DFT results

## SrNb4O11 (P6322)
r2SCAN results
hole Frohlich coupling: 4.03
hole polaron binding: 346 meV

## BaSn2O3 (C2/c), electrons
r²SCAN + spin-orbit coupling results
Seebeck coefficient at 300 K (doping 1e+21 per cm³): -33 μV/K

## Na2HgO2 (I4/mmm), Hg(Na), in the growth that favours it most
r²SCAN with HSE06 band edges results
formation energy with Fermi level at valence band top (charge +1): -0.89 eV

## La2Ni3IrP4 (P-4m2), 193Ir Mössbauer spectrum
r2SCAN results
quadrupole splitting (Ir): -2.02 mm/s
field gradient Vzz (Ir): -13.1 ×10²¹ V/m²
field gradient's asymmetry (Ir): 0.00